Simulation summary

triclinic InGa2As3 in P1, substitutional tin impurity at the indium site, 1-in-6 replacement
functional: PBEsol+D3
remark: doubtful: it includes the strain energy of another functional's geometry
substitution energy E_sub: 0.5 eV

tetragonal RhPt2Zn3 in P4/mmm
functional: DFT (PBEsol)
elastic stiffness c33: 268.1 GPa
elastic stiffness c44: 105.9 GPa
isotropic Poisson ratio (VRH): 0.391

monoclinic AcLaTl2Te2Se2 in P2/m
functional: DFT (PBEsol)
bulk elastic modulus: 33 GPa

tetragonal Sr2MnTe2F2 in P-4m2, neutral vacancy on the strontium sublattice, 28-atom supercell, elemental reference states
functional: DFT (PBEsol)
formation enthalpy: 5.3 eV

trigonal UBi2O6 in P-3m1
functional: DD-RSH-CAM
computed maximum gap around the Fermi energy: 3.512 eV
computed occupied-unoccupied gap: 3.512 eV

monoclinic Zn8S6TeSe in Pm
functional: DFT (PBEsol)
CBM effective mass: 0.14 m_0

tetragonal Ba8Sb3AsH4 in I4mm
functional: HSE06 hybrid DFT
cell volume per atom: 31 A^3/atom

tetragonal Y5Bi4S(001) in I4/m, 12.3 Å thin film
functional: MVS
DOS near E_F (about ±0.2 eV): 0.236 states/eV per atom